Simulation summary

formula, symmetry, method, remark, energy of mixing from ZnSe and CdSe in the P42/mnm structure [meV/atom]
ZnCdSe2, "Pmn21, no. 31", B1WC, doubtful: it includes the strain energy of another functional's geometry, 20.43